Zr3CAs [Cmcm], Al substituting for As, 1 in 6 / HSE06 / electronic density of states near the Fermi level (within about 0.4 eV) 0.391 states/eV per atom
B₂Ni₃Pd [Fmm2, no. 42], neutral Pd-on-Ni antisite defect (Pd_Ni) (site 2 of 2), 36-atom supercell / r2SCAN-L / electronic density of states near the Fermi level (within about 0.4 eV) 0.579 states/eV per atom
Ca₂Ga₄PtZn₃ [P4̄m2, no. 115] / HSE06 / electronic density of states near the Fermi level (within about 0.4 eV) 0.374 states/eV per atom
Ag₅Au₄In₄Ni₃ [P4̄3m, no. 215] / HSE06 / electronic density of states near the Fermi level (within about 0.4 eV) 0.286 states/eV per atom
Co₄FeMn₃ [P4/mmm, no. 123], neutral Mn-on-Fe antisite defect (Mn_Fe), 32-atom supercell / r2SCAN / electronic density of states near the Fermi level (within about 0.4 eV) 0.696 states/eV per atom / spin polarisation in the vicinity of the Fermi level 56.43 % / net spin magnetisation per cell 67.49 Bohr magnetons / largest atomic spin magnetic moment 3.149 Bohr magnetons
Al₂Mo₃W₂ [R3̄m, no. 166] / HSE06 / electronic density of states near the Fermi level (within about 0.4 eV) 0.549 states/eV per atom / ΔH_mix relative to Al₂W₅ (R3̄m) and Al₂Mo₅ (R3̄m) -39.10 meV/atom
Hf3TiBr10I2 [Cm] / rVV10 / electronic density of states near the Fermi level (within about 0.4 eV) 0.282 states/eV per atom / spin polarisation in the vicinity of the Fermi level 44.15 % / largest atomic spin magnetic moment 0.843 Bohr magnetons
hexagonal close-packed Al, substitutional Cu (Cu_Al), substituted fraction x = 1/36 / PBEsol (remark: doubtful) / electronic density of states near the Fermi level (within about 0.4 eV) 0.379 states/eV per atom